Computed values

With a mean-field microkinetic model on optB88-vdW//rev-vdW-DF2 (worse than guessing on published processes), we obtain for thermal ALD of Mo on Mo(110) from MoCp2Cl2, then O2, then H2 (doses: 10 Pa for 2 s then 100 Pa for 10 s then 100 Pa for 10 s, with 5 s purges) (remark: this model missed its lab check; the precursor already loosens a ligand as it lands; the model has no sink for the precursor's carbon, so any that stays limits growth; saturation is unsure, as dense layers rebuild the surface; no growth of Mo, with solid MoO2 favoured; that may be false, as this functional puts deposition too far uphill) a net growth per cycle (GPC) of Mo at 200 °C of 0.00 atoms/nm², a net growth per cycle (GPC) of Mo at 300 °C of 0.00 atoms/nm² and a net growth per cycle (GPC) of Mo at 400 °C of 0.00 atoms/nm².
With a mean-field microkinetic model on r²SCAN+rVV10//rev-vdW-DF2 (worse than guessing on published processes), we obtain for the MoF₆/SiH₃N(CH₃)₂ thermal ALD process for MoSi₂ on Si-terminated hexagonal MoSi₂(101̄1) (doses: 10 Pa for 2 s then 100 Pa for 10 s, with 5 s purges) (remark: this model missed its lab check; saturation is unsure, as dense layers rebuild the surface; no growth of MoSi2, with solid Mo2N favoured; that may be false, as this functional puts deposition too far uphill; a gap in growth may be false, as a full layer can jam in the model) a net growth per cycle (GPC) of Mo at 400 °C of 0.00 atoms/nm² and a net growth per cycle (GPC) of Si at 400 °C of 0.00 atoms/nm².
With a mean-field microkinetic model on optB88-vdW//rev-vdW-DF2 (worse than guessing on published processes), we obtain for thermal ABC-type ALD of Mo₅Si₃ (A = MoOCl₄, B = SiHCl₃, C = H₂) on Si-terminated Mo₅Si₃(110) (doses: 10 Pa for 2 s then 100 Pa for 10 s then 100 Pa for 10 s, with 5 s purges) (remark: this model missed its lab check; some by-products' volatility is assumed; saturation is unsure, as dense layers rebuild the surface; etching; that may be false, as this functional puts deposition too far uphill; the amount may depend on the film's assumed reach; etching may be this functional's error) a net growth per cycle (GPC) of Mo at 400 °C of -7.0 atoms/nm² and a net growth per cycle (GPC) of Si at 400 °C of -4.2 atoms/nm².
Calculations on thermal atomic layer deposition of Mo₂N from MoOCl₄ followed by N₂H₄ on the Mo/N-terminated (001) surface of β-Mo₂N (doses: 10 Pa for 2 s then 100 Pa for 10 s, with 5 s purges) with a mean-field microkinetic model on r²SCAN+rVV10//rev-vdW-DF2 (worse than guessing on published processes) (remark: this model missed its lab check; the model lacks some of a nitride's states, so a lack of growth may be false; saturation is unsure, as dense layers rebuild the surface; no growth of Mo2N; that may be false, as this functional puts deposition too far uphill) yield a net growth per cycle (GPC) of Mo at 300 °C of 0.00 atoms/nm², a net growth per cycle (GPC) of N at 300 °C of 0.00 atoms/nm², a net growth per cycle (GPC) of Mo at 400 °C of 0.00 atoms/nm² and a net growth per cycle (GPC) of N at 400 °C of 0.00 atoms/nm².